Relaxed structures from a DFT study of CH3C(CH2)(CH3)N adsorbed on Si-terminated Mo3Si(110) precovered with 14.8 Si per nm²

They can include metastable forms and reference structures, such as a clean host or a free molecule. Learned potentials proposed many of the starting structures, and made any amorphous part.

A slab (C4H8Mo48NSi44), relaxed in rev-vdW-DF2 with the first 32 atoms held:
105
Lattice="11.9807 0 0 -3.9936 11.2955 0 0 0 25" pbc="T T F"
Si 5.99 0 6
Si 9.984 1.412 6
Si 1.997 2.824 6
Si 5.99 4.236 6
Si -1.997 5.648 6
Si 1.997 7.06 6
Si 5.99 8.472 6
Si -1.997 9.884 6
Mo 0.499 0.706 6.865
Mo 3.494 0.706 6.865
Mo -0.499 3.53 6.865
Mo 8.486 3.53 6.865
Mo 4.493 6.354 6.865
Mo 7.488 6.354 6.865
Mo 0.499 9.178 6.865
Mo 3.494 9.178 6.865
Mo 7.987 0.706 7.729
Mo 5.99 2.118 7.729
Mo 3.994 3.53 7.729
Mo 1.997 4.942 7.729
Mo 0 6.354 7.729
Mo -1.997 7.766 7.729
Mo 7.987 9.178 7.729
Mo 5.99 10.589 7.729
Mo 1.498 2.118 8.594
Mo 10.483 2.118 8.594
Mo 6.489 4.942 8.594
Mo 9.485 4.942 8.594
Mo 2.496 7.766 8.594
Mo 5.491 7.766 8.594
Mo -1.498 10.589 8.594
Mo 1.498 10.589 8.594
Si 3.994 1.398 9.435
Si 0.004 4.254 9.426
Si 3.994 5.646 9.441
Si 0.001 8.481 9.431
Si 3.999 9.884 9.435
Si -3.985 11.293 9.437
Si 7.984 2.82 9.47
Si 7.978 7.055 9.466
Mo 9.438 0.66 10.302
Mo 6.519 0.76 10.344
Mo 5.453 3.457 10.315
Mo 2.518 3.565 10.342
Mo -1.478 6.41 10.306
Mo -2.547 9.111 10.314
Mo 6.55 9.242 10.318
Mo 1.468 6.298 10.353
Mo 2.01 0.738 11.149
Mo 0.017 2.127 11.069
Mo 9.998 3.528 11.14
Mo 4.006 7.767 11.144
Mo 2.017 9.165 11.091
Mo 8.004 4.938 11.175
Mo 6.014 6.352 11.162
Mo 0.01 10.583 11.178
Mo 3.58 5.093 12.115
Mo -0.368 7.851 12.1
Mo 4.352 10.483 12.133
Mo 4.396 2.028 12.162
Mo 0.36 4.751 12.152
Mo 7.623 10.763 12.175
Mo 7.609 2.215 12.264
Mo 8.427 7.701 12.315
Si 10.008 1.343 12.643
Si 5.943 4.12 12.688
Si -1.954 5.751 12.735
Si 5.995 8.645 12.668
Si -2.028 9.846 12.655
Si 6.015 0.11 12.763
Si 2.023 2.893 12.811
Si 1.949 6.948 12.793
Si 4.944 6.66 13.673
Si 2.819 9.043 13.65
Si 0.474 9.68 13.657
Si 1.34 0.745 13.762
Si -1.17 3.386 13.79
Si 7.253 6.017 13.815
Si 8.466 3.966 13.919
Si 4.073 3.681 14.225
Si 0.001 6.307 14.313
Si -1.69 8.068 14.31
Si 8.513 0.548 14.382
Si 7.382 9.525 14.468
Si 5.301 1.685 14.644
Si 11.109 0.668 14.727
Si 0.913 4.078 14.763
Si 3.005 5.763 14.774
Si 4.86 9.496 14.764
Si -0.953 10.955 15.09
Si 7.433 2.357 15.331
Si 8.288 7.554 15.371
N 4.225 0.839 15.68
H 1.647 10.124 16.878
C -1.055 10.681 16.97
C 4.138 0.39 17.11
H -0.848 9.668 17.34
H -1.985 11.051 17.426
H 6.278 0.368 17.515
C 1.426 10.973 17.544
H 2.904 2.086 17.67
C 3.818 1.578 18.013
H 4.644 2.308 17.995
H 1.326 10.593 18.572
H 3.67 1.245 19.051

A slab (C4H8Mo48NSi44), relaxed in rev-vdW-DF2 with the first 32 atoms held:
105
Lattice="11.9807 0 0 -3.9936 11.2955 0 0 0 25" pbc="T T F"
Si 5.99 0 6
Si 9.984 1.412 6
Si 1.997 2.824 6
Si 5.99 4.236 6
Si -1.997 5.648 6
Si 1.997 7.06 6
Si 5.99 8.472 6
Si -1.997 9.884 6
Mo 0.499 0.706 6.865
Mo 3.494 0.706 6.865
Mo -0.499 3.53 6.865
Mo 8.486 3.53 6.865
Mo 4.493 6.354 6.865
Mo 7.488 6.354 6.865
Mo 0.499 9.178 6.865
Mo 3.494 9.178 6.865
Mo 7.987 0.706 7.729
Mo 5.99 2.118 7.729
Mo 3.994 3.53 7.729
Mo 1.997 4.942 7.729
Mo 0 6.354 7.729
Mo -1.997 7.766 7.729
Mo 7.987 9.178 7.729
Mo 5.99 10.589 7.729
Mo 1.498 2.118 8.594
Mo 10.483 2.118 8.594
Mo 6.489 4.942 8.594
Mo 9.485 4.942 8.594
Mo 2.496 7.766 8.594
Mo 5.491 7.766 8.594
Mo -1.498 10.589 8.594
Mo 1.498 10.589 8.594
Si 0.002 0.003 9.436
Si 3.99 1.399 9.429
Si -0.018 4.231 9.442
Si 4.004 5.657 9.443
Si 7.988 7.055 9.447
Si 3.989 9.863 9.45
Si 7.977 2.82 9.465
Si -0.001 8.482 9.451
Mo 6.518 0.748 10.349
Mo 9.425 0.653 10.289
Mo 5.477 3.483 10.312
Mo 2.514 3.573 10.3
Mo 1.448 6.319 10.299
Mo -1.453 6.409 10.304
Mo -2.527 9.106 10.31
Mo 6.527 9.226 10.304
Mo 9.966 3.499 11.147
Mo 1.989 9.165 11.126
Mo 1.994 0.691 11.161
Mo 0.012 2.111 11.156
Mo 7.996 4.948 11.162
Mo 6.024 6.38 11.153
Mo 3.988 7.756 11.192
Mo 0.01 10.575 11.165
Mo 4.393 1.968 12.077
Mo 0.459 4.813 12.146
Mo 3.641 5.052 12.074
Mo 4.4 10.491 12.145
Mo 7.594 10.736 12.122
Mo 8.376 7.682 12.198
Mo 7.507 2.21 12.289
Mo -0.469 7.868 12.276
Si 9.954 1.271 12.654
Si -1.918 5.734 12.67
Si 1.863 6.892 12.733
Si 6.054 8.657 12.733
Si -2.086 9.782 12.693
Si 6.053 0.04 12.779
Si 2.095 3.014 12.763
Si 5.904 4.116 12.763
Si 0.735 1.24 13.628
Si -0.917 3.304 13.597
Si 5.004 6.611 13.634
Si 3.237 8.694 13.62
Si 3.037 0.536 13.651
Si 8.727 3.933 13.726
Si 7.306 5.916 13.727
Si 1.034 9.375 13.655
Si 5.648 1.874 14.349
Si 3.92 3.578 14.277
Si 7.968 9.394 14.302
Si 8.528 0.501 14.408
Si 3.005 5.842 14.597
Si -1.364 7.169 14.639
Si 0.686 4.932 14.739
Si 11.041 0.217 14.9
Si 5.056 9.457 14.854
Si -1.001 9.599 14.852
Si 7.675 2.469 15.345
Si 8.345 7.331 15.277
N -0.341 6.116 15.537
C 0.565 4.193 16.514
H 0.001 3.256 16.616
H 9.781 4.464 16.699
C -0.276 5.462 16.894
H 1.521 4.104 17.046
C -1.657 5.09 17.424
H 1.458 6.64 17.469
H 9.72 5.989 17.627
C 0.464 6.383 17.864
H -0.102 7.316 18.009
H -1.558 4.523 18.363
H 0.59 5.894 18.842

A slab (C4H8Mo48NSi44), relaxed in rev-vdW-DF2 with the first 32 atoms held:
105
Lattice="11.9807 0 0 -3.9936 11.2955 0 0 0 25" pbc="T T F"
Si 5.99 0 6
Si 9.984 1.412 6
Si 1.997 2.824 6
Si 5.99 4.236 6
Si -1.997 5.648 6
Si 1.997 7.06 6
Si 5.99 8.472 6
Si -1.997 9.884 6
Mo 0.499 0.706 6.865
Mo 3.494 0.706 6.865
Mo -0.499 3.53 6.865
Mo 8.486 3.53 6.865
Mo 4.493 6.354 6.865
Mo 7.488 6.354 6.865
Mo 0.499 9.178 6.865
Mo 3.494 9.178 6.865
Mo 7.987 0.706 7.729
Mo 5.99 2.118 7.729
Mo 3.994 3.53 7.729
Mo 1.997 4.942 7.729
Mo 0 6.354 7.729
Mo -1.997 7.766 7.729
Mo 7.987 9.178 7.729
Mo 5.99 10.589 7.729
Mo 1.498 2.118 8.594
Mo 10.483 2.118 8.594
Mo 6.489 4.942 8.594
Mo 9.485 4.942 8.594
Mo 2.496 7.766 8.594
Mo 5.491 7.766 8.594
Mo -1.498 10.589 8.594
Mo 1.498 10.589 8.594
Si 11.977 0.005 9.439
Si 3.998 1.401 9.432
Si -0.005 4.235 9.444
Si 3.993 5.634 9.445
Si 0.012 8.477 9.434
Si 3.998 9.883 9.419
Si 7.987 2.833 9.466
Si 7.992 7.048 9.468
Mo 9.449 0.654 10.306
Mo 6.532 0.762 10.314
Mo 5.443 3.48 10.315
Mo 2.541 3.576 10.326
Mo 1.466 6.277 10.314
Mo -1.465 6.403 10.323
Mo -2.549 9.118 10.316
Mo 6.553 9.229 10.325
Mo 1.994 0.718 11.092
Mo -0.013 2.129 11.134
Mo 5.999 6.366 11.132
Mo 4.005 7.75 11.084
Mo 9.978 3.528 11.166
Mo 7.987 4.941 11.208
Mo 2.035 9.178 11.171
Mo 0.009 10.584 11.153
Mo -0.386 7.947 12.085
Mo 4.376 10.405 12.096
Mo 4.419 1.974 12.16
Mo 7.607 2.208 12.206
Mo 0.365 4.809 12.179
Mo 7.6 10.722 12.187
Mo 3.508 5.066 12.282
Mo 8.455 7.717 12.311
Si 6.046 0.137 12.72
Si 9.907 1.235 12.707
Si 2.03 2.884 12.695
Si 5.905 4.158 12.675
Si 1.902 6.979 12.669
Si 5.979 8.558 12.675
Si -2.036 9.881 12.671
Si -1.936 5.788 12.753
Si 1.388 0.797 13.699
Si -0.928 3.183 13.72
Si 5.149 6.468 13.652
Si 8.755 3.888 13.814
Si 7.471 5.927 13.823
Si 2.812 9.039 13.777
Si 0.494 9.751 13.765
Si 0.019 6.502 14.244
Si 7.937 0.546 14.279
Si 3.68 0.611 14.383
Si 5.21 2.784 14.449
Si -1.586 8.26 14.454
Si 7.274 9.529 14.478
Si 2.726 4.24 14.645
Si 11.199 0.741 14.706
Si 3.055 6.638 14.762
Si 4.815 9.749 14.82
Si 0.423 4.426 15.186
Si 7.42 2.568 15.264
Si 8.324 7.596 15.334
N 3.921 3.337 15.552
C 4.01 0.944 16.264
H 5.06 0.665 16.466
H 1.553 2.114 16.507
C 3.715 2.408 16.724
H 3.387 0.228 16.828
C 2.282 2.479 17.249
H 5.717 2.807 17.516
H 2.012 3.506 17.536
C 4.669 2.83 17.85
H 2.194 1.842 18.142
H 4.437 3.855 18.176
H 4.569 2.152 18.711

A slab (C4H8Mo48NSi44), relaxed in rev-vdW-DF2 with the first 32 atoms held:
105
Lattice="11.9807 0 0 -3.9936 11.2955 0 0 0 25" pbc="T T F"
Si 5.99 0 6
Si 9.984 1.412 6
Si 1.997 2.824 6
Si 5.99 4.236 6
Si -1.997 5.648 6
Si 1.997 7.06 6
Si 5.99 8.472 6
Si -1.997 9.884 6
Mo 0.499 0.706 6.865
Mo 3.494 0.706 6.865
Mo -0.499 3.53 6.865
Mo 8.486 3.53 6.865
Mo 4.493 6.354 6.865
Mo 7.488 6.354 6.865
Mo 0.499 9.178 6.865
Mo 3.494 9.178 6.865
Mo 7.987 0.706 7.729
Mo 5.99 2.118 7.729
Mo 3.994 3.53 7.729
Mo 1.997 4.942 7.729
Mo 0 6.354 7.729
Mo -1.997 7.766 7.729
Mo 7.987 9.178 7.729
Mo 5.99 10.589 7.729
Mo 1.498 2.118 8.594
Mo 10.483 2.118 8.594
Mo 6.489 4.942 8.594
Mo 9.485 4.942 8.594
Mo 2.496 7.766 8.594
Mo 5.491 7.766 8.594
Mo -1.498 10.589 8.594
Mo 1.498 10.589 8.594
Si 11.972 0.001 9.438
Si 4.007 1.388 9.449
Si -0.015 4.224 9.441
Si 4.002 5.647 9.431
Si 3.995 9.883 9.435
Si 7.986 2.821 9.477
Si 7.993 7.069 9.467
Si -0.007 8.507 9.459
Mo 9.426 0.66 10.299
Mo 5.47 3.472 10.31
Mo 2.534 3.583 10.32
Mo 1.464 6.312 10.3
Mo -1.472 6.424 10.285
Mo 6.535 9.205 10.301
Mo 6.51 0.749 10.367
Mo -2.512 9.134 10.357
Mo 2.001 0.719 11.055
Mo 7.968 4.963 11.146
Mo 5.982 6.374 11.141
Mo 3.962 7.774 11.125
Mo 1.989 9.175 11.077
Mo 0.008 2.118 11.16
Mo 9.962 3.533 11.19
Mo 0.004 10.599 11.332
Mo 4.347 1.991 12.147
Mo 0.392 4.825 12.094
Mo 3.655 5.069 12.116
Mo 4.388 10.468 12.144
Mo 7.583 10.691 12.103
Mo -0.365 7.862 12.195
Mo 7.538 2.224 12.295
Mo 8.385 7.699 12.292
Si 9.972 1.254 12.658
Si 5.96 4.151 12.713
Si -1.978 5.768 12.666
Si 1.949 6.874 12.743
Si 5.968 8.553 12.675
Si 6.055 0.019 12.848
Si 2.061 3.008 12.764
Si -2.06 9.863 12.8
Si 0.891 1.04 13.509
Si 3.163 8.766 13.595
Si -0.919 3.249 13.669
Si 5.223 6.428 13.726
Si 3.175 0.453 13.822
Si 8.743 3.873 13.812
Si 0.919 9.375 13.771
Si 7.592 5.95 13.941
Si 5.76 2.008 14.264
Si 3.986 3.651 14.316
Si -0.256 6.148 14.263
Si 8.53 0.458 14.419
Si 7.497 9.347 14.369
Si -1.302 8.32 14.567
Si 3.106 5.931 14.711
Si 11.063 0.365 14.835
Si 1.004 4.169 14.765
Si 4.993 9.441 14.895
N 0.012 9.24 15.282
Si 7.724 2.402 15.432
Si 8.6 7.583 15.38
C 3.355 0.29 15.763
H 2.067 10.857 16.041
H 2.295 0.362 16.068
H 3.854 1.184 16.177
C -0.021 10.279 16.337
C 1.408 10.499 16.845
H -1.926 9.601 17.17
H 1.82 9.554 17.23
C -0.888 9.772 17.498
H 1.417 11.249 17.651
H -0.485 8.829 17.896
H -0.908 10.518 18.307

A slab (C4H8Mo48NSi44), relaxed in rev-vdW-DF2 with the first 32 atoms held:
105
Lattice="11.9807 0 0 -3.9936 11.2955 0 0 0 25" pbc="T T F"
Si 5.99 0 6
Si 9.984 1.412 6
Si 1.997 2.824 6
Si 5.99 4.236 6
Si -1.997 5.648 6
Si 1.997 7.06 6
Si 5.99 8.472 6
Si -1.997 9.884 6
Mo 0.499 0.706 6.865
Mo 3.494 0.706 6.865
Mo -0.499 3.53 6.865
Mo 8.486 3.53 6.865
Mo 4.493 6.354 6.865
Mo 7.488 6.354 6.865
Mo 0.499 9.178 6.865
Mo 3.494 9.178 6.865
Mo 7.987 0.706 7.729
Mo 5.99 2.118 7.729
Mo 3.994 3.53 7.729
Mo 1.997 4.942 7.729
Mo 0 6.354 7.729
Mo -1.997 7.766 7.729
Mo 7.987 9.178 7.729
Mo 5.99 10.589 7.729
Mo 1.498 2.118 8.594
Mo 10.483 2.118 8.594
Mo 6.489 4.942 8.594
Mo 9.485 4.942 8.594
Mo 2.496 7.766 8.594
Mo 5.491 7.766 8.594
Mo -1.498 10.589 8.594
Mo 1.498 10.589 8.594
Si 0.005 0 9.434
Si 3.987 1.402 9.424
Si 0.008 4.244 9.439
Si -0.005 8.477 9.428
Si 4 9.89 9.427
Si 7.982 2.824 9.464
Si 3.999 5.635 9.469
Si 7.977 7.043 9.473
Mo 9.426 0.654 10.307
Mo 6.509 0.772 10.324
Mo 5.454 3.473 10.311
Mo -1.47 6.4 10.321
Mo -2.548 9.096 10.309
Mo 6.554 9.229 10.293
Mo 2.552 3.574 10.359
Mo 1.48 6.299 10.354
Mo 2 0.731 11.128
Mo -0.015 2.124 11.095
Mo 9.961 3.528 11.145
Mo 3.999 7.765 11.098
Mo 2.025 9.161 11.075
Mo 7.98 4.936 11.181
Mo 6.003 6.365 11.2
Mo 0.019 10.59 11.168
Mo -0.37 7.877 12.104
Mo 7.596 10.734 12.145
Mo 4.405 2.038 12.183
Mo 0.419 4.75 12.166
Mo 4.36 10.437 12.157
Mo 7.581 2.181 12.263
Mo 3.52 5.105 12.275
Mo 8.482 7.687 12.345
Si 9.969 1.314 12.649
Si 6.032 8.594 12.632
Si -2.034 9.871 12.618
Si 6.039 0.048 12.691
Si 5.893 4.098 12.712
Si 1.986 2.814 12.752
Si -1.911 5.726 12.767
Si 1.939 7.029 12.793
Si 1.216 0.735 13.711
Si -1.012 3.322 13.688
Si 2.775 9.05 13.678
Si 0.445 9.742 13.676
Si 8.577 3.915 13.796
Si 7.303 5.934 13.785
Si 4.979 6.565 13.758
Si 1.776 4.925 14.317
Si -0.06 6.417 14.311
Si 8.554 0.387 14.426
Si -1.675 8.211 14.368
Si 7.408 9.44 14.45
Si 5.568 1.449 14.492
Si 3.605 2.876 14.498
Si 11.061 0.571 14.744
Si 4.906 9.152 14.746
Si -1.014 11.056 14.973
Si 7.551 2.302 15.304
Si 3.832 5.046 15.331
Si 8.327 7.476 15.35
N 3.97 1.343 15.5
C -1.047 10.974 16.868
C 3.693 1.04 16.991
H 1.855 2.212 16.982
H 5.658 0.164 17.322
H -0.468 10.126 17.263
H -2.044 10.971 17.327
C 2.783 2.119 17.569
H 3.283 3.099 17.59
C 4.999 0.928 17.764
H 5.54 1.887 17.774
H 2.508 1.849 18.6
H 4.787 0.636 18.803
